{"compound": "β-gallium(III) oxide", "system": "Mn atom occupying a Ga lattice site (Mn(Ga)), in its lowest form at each charge", "method": "DD-r²SCAN", "remark": "not checked against measurements", "relaxation volume for q = +1, E_F at the VBM [Å³]": -2.7, "defect relaxation volume in charge state +1 at E_F = E_CBM [Å³]": 4.5}
{"compound": "fcc gold", "system": "Cr at a substitutional site (Cr(Au))", "method": "DFT-r2SCAN", "remark": "the same calculation in PBEsol missed its lab check", "defect relaxation volume [Å³]": -1.8, "rate of change of formation energy with (111) in-plane biaxial tensile strain [meV/%]": 9, "formation energy change per unit tensile strain under [100] uniaxial stress [meV/%]": 1}
{"compound": "alpha-titanium", "system": "vacancy–Si complex (V(Ti)–Si(Ti)), in the lowest form on its migration path", "method": "RPBE", "remark": "a rival form or path lies close; the same calculation in PBEsol missed its lab check", "defect relaxation volume [Å³]": -14.1}
{"compound": "InGaZnO4 (IGZO)", "space_group": "#10", "system": "F–Li complex (F(i)–Li(Zn)), with its cations ordered, in its lowest form at each charge", "method": "DFT-HSE06", "remark": "not checked against measurements", "relaxation volume for q = -1, E_F at the VBM [Å³]": 7.0, "defect relaxation volume in charge state -1 at E_F = E_CBM [Å³]": 3.3}
{"compound": "alpha-quartz SiO2", "space_group": "P3221", "system": "C on Si's site next to interstitial H, in its lowest form at each charge", "method": "DD-r²SCAN", "remark": "not checked against measurements", "relaxation volume for q = +1, E_F at the VBM [Å³]": -16.6, "defect relaxation volume in charge state +1 at E_F = E_CBM [Å³]": 4.1, "change in formation energy per unit tensile biaxial strain in the (001) plane for charge state +1 with the Fermi level at the valence band maximum [meV/%]": 76, "lowest slope of formation energy vs. tensile strain among defect orientations, uniaxial stress along [100], charge +1, Fermi level at the valence band maximum [meV/%]": 0, "formation energy change per unit tensile strain under [100] uniaxial stress, highest value over orientations, q = +1, E_F at the valence band maximum [meV/%]": 84}
{"compound": "rock-salt zirconium nitride", "space_group": "#225", "system": "Y atom occupying a Zr lattice site (Y(Zr))", "method": "RPBE", "remark": "not checked against measurements", "defect relaxation volume [Å³]": 4.3, "rate of change of formation energy with (001) in-plane biaxial tensile strain [meV/%]": -99, "formation energy change per unit tensile strain under [100] uniaxial stress [meV/%]": -41}
{"compound": "Rh (rhodium metal)", "space_group": "#225", "system": "Br interstitial migration, at the highest saddle for diffusion in three dimensions, Br next to 6 Rh, host Rh displaced off the lattice sites", "method": "DFT-r2SCAN", "remark": "rough, from a coarse k-mesh", "defect relaxation volume [Å³]": 30.0}
{"compound": "TiRu", "space_group": "#221", "system": "Ru vacancy (V(Ru)) diffusion, self-diffusion", "method": "DFT-r2SCAN", "relaxation volume Ω_rel of the lowest-energy state [Å³]": -3.6, "transition-state relaxation volume [Å³]": 1.5}
{"compound": "3C-silicon carbide", "space_group": "#216", "system": "Be atom occupying a Si lattice site (Be(Si)), in its lowest form at each charge", "method": "DFT-r2SCAN", "remark": "the spin is unsure; not checked against measurements", "Ω_rel at q = 0 [Å³]": -0.5, "lowest (most negative or least positive) strain derivative of the formation energy among defect orientations, (001) biaxial tension, q = 0 [meV/%]": -22, "(dE_f/dε_∥)_max over orientations, (001) biaxial strain, tension positive, q = 0 [meV/%]": 24, "rate of change of the formation energy with uniaxial-stress tensile strain along [110], q = 0, lowest value over orientations [meV/%]": -32, "strain derivative of the defect formation energy for uniaxial stress along [110] (tensile strain positive), charge state 0, maximum over defect orientations [meV/%]": 13}
{"compound": "θ-Al2O3", "space_group": "C2/m", "system": "F on O's site next to a vacancy of Al, in its lowest form at each charge", "method": "DFT-r2SCAN", "remark": "not checked against measurements", "relaxation volume for q = -2, E_F at the VBM [Å³]": -2.5, "defect relaxation volume in charge state -2 at E_F = E_CBM [Å³]": -16.8, "change in formation energy per unit tensile biaxial strain in the (001) plane for charge state -2 with the Fermi level at the valence band maximum [meV/%]": 218, "first derivative of the defect formation energy with respect to tensile strain, [100] uniaxial stress, q = -2, Fermi level pinned at the top of the valence band [meV/%]": -48}
{"compound": "RhAl", "space_group": "Pm-3m", "system": "interstitial Al, Al-Rh dumbbell on Rh's site, oriented about ⟨1-10⟩", "method": "DFT-r2SCAN", "point-defect relaxation volume from a 108-site supercell calculation [Å³]": 27.0, "QTAIM charge of the Al interstitial atom [e]": 1.59}
{"compound": "V (vanadium)", "space_group": "#229", "system": "H trapped at a vacancy, H next to 5 V", "method": "DFT-r2SCAN", "remark": "run without spin, though r2SCAN would give the crystal moments; rough, from a coarse k-mesh", "defect relaxation volume [Å³]": -4.7}